{"compound": "AlAs", "system": "nitrogen in an interstitial position (N_i)", "method": "DFT-r2SCAN", "d_min(N–As), q = +1 [Å]": 1.78, "d_min(N–Al), q = 0 [Å]": 1.82, "d_min(N–Al), q = -1 [Å]": 1.78, "d_min(N–Al), q = -3 [Å]": 1.90}